Calculated properties

r2SCAN+U gives Zn3Cr3O8 (R-3m) a G of 72 GPa and a tensile modulus of 191 GPa. DFT-r2SCAN gives SrTeO3 (strontium tellurite) (R-3) a G of 14 GPa and a tensile modulus of 37 GPa. DFT-r2SCAN predicts that Heusler Co2HfSn has a G of 93 GPa and a tensile modulus of 236 GPa. r2SCAN+rVV10 gives FeTiTe (F-43m) a G of 85 GPa and a tensile modulus of 217 GPa. DFT-r2SCAN predicts that Tb2Pt3Al5 (Cmc21) has a G of 49 GPa and a tensile modulus of 130 GPa. DFT-r2SCAN gives V2Si (Pnma) a G of 116 GPa and a tensile modulus of 272 GPa. DFT-r2SCAN gives Mo2As3 (C2/m) a G of 75 GPa and a tensile modulus of 188 GPa. DFT-r2SCAN gives Li2PdAl (F-43m) a G of 33 GPa and a tensile modulus of 87 GPa.